First-principles data

H|Si2Ge1|H with 20×10¹² electrons per cm²
functional: r2SCAN
Stark shift of the gap: -98 meV
capacitance-equivalent thickness: 1.67 nm

CN|Si2|F with 15×10¹² electrons per cm²
functional: our DFT code (LDA, rigid bands)
Stark shift of the gap: -17 meV
gate voltage: -2.38 V
capacitance-equivalent thickness: 1.73 nm

Br|Si3|CH3 with 10×10¹² electrons per cm²
functional: VASP (PBE, rigid bands)
Stark shift of the gap: 24 meV
gate voltage: 0.833 V
capacitance-equivalent thickness: 1.49 nm

2% tensile-strained Br–Ge₁Si₁–Br slab with a sheet electron concentration of 25×10¹² cm⁻²
functional: r2SCAN
Stark shift of the gap: 25 meV
capacitance-equivalent thickness: 1.47 nm

Br|Si1Ge4Si1|Br at +2% strain with 20×10¹² electrons per cm²
functional: VASP (PBE, rigid bands)
Stark shift of the gap: -53 meV
gate voltage: 1.39 V
capacitance-equivalent thickness: 1.59 nm